DFT results

Compound	Space group	observed	Functional	Result
Np₂Fe₃Co	P6₃/mmc	-	r²SCAN	ρ_calc 12.31 g cm⁻³; formation energy with respect to competing phases 73 meV per atom; atomization energy per atom 4.59 eV atom⁻¹; DOS at the Fermi level 1.38 per eV per atom
Be₄MoO₇	F-43m	-	r²SCAN	ρ_calc 3.72 g cm⁻³; formation energy with respect to competing phases 65 meV per atom; atomization energy per atom 6.00 eV atom⁻¹
Al2BiSb2	Pmn21	-	r²SCAN	ρ_calc 5.36 g cm⁻³; formation energy with respect to competing phases 32 meV per atom; atomization energy per atom 3.10 eV atom⁻¹; DOS at the Fermi level 0.06 per eV per atom
LiCa₇Y₂BiS₄F₁₆	Cmcm	-	r2SCAN+rVV10	ρ_calc 4.01 g cm⁻³; formation energy with respect to competing phases 19 meV per atom; atomization energy per atom 5.42 eV atom⁻¹
SnMoO₂S₂	P3m1	-	r2SCAN+rVV10	ρ_calc 5.51 g cm⁻³; formation energy with respect to competing phases 116 meV per atom; atomization energy per atom 4.88 eV atom⁻¹
Li₂Pd₂H₃	P4/mmm	-	r²SCAN	ρ_calc 6.14 g cm⁻³; formation energy with respect to competing phases 48 meV per atom; atomization energy per atom 2.98 eV atom⁻¹; DOS at the Fermi level 0.16 per eV per atom
PtGeO4	Fdd2	-	r²SCAN	ρ_calc 9.09 g cm⁻³; formation energy with respect to competing phases 1 meV per atom; atomization energy per atom 4.71 eV atom⁻¹
Ba₂Pt₅Hg	P2/m	-	r²SCAN	ρ_calc 11.85 g cm⁻³; formation energy with respect to competing phases 50 meV per atom; atomization energy per atom 4.75 eV atom⁻¹; DOS at the Fermi level 0.43 per eV per atom
CaMg(TeO₃)₂	P2₁/c	-	r²SCAN	ρ_calc 5.09 g cm⁻³; formation energy with respect to competing phases 54 meV per atom; atomization energy per atom 4.51 eV atom⁻¹
ullmannite-type BiIrS	-	density 12.41 g/cm³ (pyrite type, 298 K, ordered, X-ray density)	r2SCAN+rVV10	ρ_calc 12.28 g cm⁻³; formation energy with respect to competing phases -41 meV per atom; atomization energy per atom 4.73 eV atom⁻¹
NiPt7Si8	Pm	-	r²SCAN	ρ_calc 11.64 g cm⁻³; formation energy with respect to competing phases 4 meV per atom; atomization energy per atom 5.77 eV atom⁻¹; DOS at the Fermi level 0.24 per eV per atom
MnIr₂Al₃	P-3m1	-	r²SCAN	ρ_calc 10.47 g cm⁻³; formation energy with respect to competing phases 57 meV per atom; atomization energy per atom 5.50 eV atom⁻¹; DOS at the Fermi level 0.34 per eV per atom
VFeAl4	P4/mmm	-	r²SCAN	ρ_calc 4.30 g cm⁻³; formation energy with respect to competing phases 80 meV per atom; atomization energy per atom 4.18 eV atom⁻¹; DOS at the Fermi level 0.13 per eV per atom
La₂AgSi₃	P-6m2	-	LDA	ρ_calc 6.06 g cm⁻³; formation energy with respect to competing phases 80 meV per atom; DOS at the Fermi level 0.61 per eV per atom
YMn₂H	C2/m	-	PBEsol	ρ_calc 6.53 g cm⁻³; formation energy with respect to competing phases 260 meV per atom; DOS at the Fermi level 0.68 per eV per atom
Zn₂NI	Pbca	-	r2SCAN+rVV10	ρ_calc 5.80 g cm⁻³; formation energy with respect to competing phases 13 meV per atom; atomization energy per atom 2.75 eV atom⁻¹
Y5ZrN4F4	P2/m	-	r2SCAN+D4	ρ_calc 5.78 g cm⁻³; formation energy with respect to competing phases 66 meV per atom; DOS at the Fermi level 0.18 per eV per atom
MgHg2S3	Imm2	-	r2SCAN+rVV10	ρ_calc 5.90 g cm⁻³; formation energy with respect to competing phases 54 meV per atom; atomization energy per atom 2.76 eV atom⁻¹
Tl4In8SnSi2Te19	C2	-	r2SCAN+rVV10	ρ_calc 5.98 g cm⁻³; formation energy with respect to competing phases 55 meV per atom; atomization energy per atom 3.02 eV atom⁻¹
CaCu4P2	Cmmm	-	r²SCAN	ρ_calc 5.92 g cm⁻³; formation energy with respect to competing phases 58 meV per atom; atomization energy per atom 3.95 eV atom⁻¹; DOS at the Fermi level 0.27 per eV per atom
downeyite (selenium(IV) oxide)	-	density 4.161 g/cm³ (selenolite, tetragonal, 299 K, X-ray diffraction)	r2SCAN+rVV10	ρ_calc 4.24 g cm⁻³; formation energy with respect to competing phases -198 meV per atom; atomization energy per atom 3.55 eV atom⁻¹
Cs2SnBr3F3	P213	-	r²SCAN	ρ_calc 4.02 g cm⁻³; formation energy with respect to competing phases 42 meV per atom; atomization energy per atom 3.44 eV atom⁻¹
LaIrSb₃	Pbcm	-	r²SCAN	ρ_calc 8.96 g cm⁻³; formation energy with respect to competing phases 93 meV per atom; atomization energy per atom 4.52 eV atom⁻¹; DOS at the Fermi level 0.39 per eV per atom
ZnIn₂SnN₄	Pmn2₁	-	r²SCAN	ρ_calc 6.72 g cm⁻³; atomization energy per atom 3.67 eV atom⁻¹
RaHf	P4/nmm	-	r2SCAN+D4	ρ_calc 9.08 g cm⁻³; formation energy with respect to competing phases 623 meV per atom
LiGa₃Sb₂S₂	P-4m2	-	r²SCAN	ρ_calc 4.47 g cm⁻³; formation energy with respect to competing phases 107 meV per atom; atomization energy per atom 3.24 eV atom⁻¹
Zr₃Nb₂Ge₃	P6₃/mcm	-	r²SCAN	ρ_calc 7.56 g cm⁻³; atomization energy per atom 6.00 eV atom⁻¹; DOS at the Fermi level 0.564 per eV per atom
CuPS	P61	-	r2SCAN+rVV10	ρ_calc 4.12 g cm⁻³; formation energy with respect to competing phases 32 meV per atom; atomization energy per atom 3.85 eV atom⁻¹
Zn₄Al₄Sb₃AsTe₄	Pm	-	r2SCAN+rVV10	ρ_calc 4.93 g cm⁻³; formation energy with respect to competing phases 21 meV per atom; atomization energy per atom 3.11 eV atom⁻¹
wolframite-type ScNbO4	P2/c	-	r²SCAN	ρ_calc 4.80 g cm⁻³; formation energy with respect to competing phases -54 meV per atom; atomization energy per atom 7.00 eV atom⁻¹
TbMgB₅O₁₀	P2₁/c	-	r²SCAN	ρ_calc 4.36 g cm⁻³; formation energy with respect to competing phases -11 meV per atom
Sc₂B₂Se	P-6m2	-	r²SCAN	ρ_calc 4.62 g cm⁻³; formation energy with respect to competing phases 137 meV per atom; atomization energy per atom 5.74 eV atom⁻¹; DOS at the Fermi level 0.39 per eV per atom